Formula, Space group, Case, Method, Energy relative to the unstrained cell [meV/atom], "Mean in-plane stress, positive in tension [GPa]"
Ga4P2AsSb, Pmm2, -2% biaxial strain in the (100) plane, SevenNet-0+D3(BJ) (machine-learned potential), 6.445, -2.303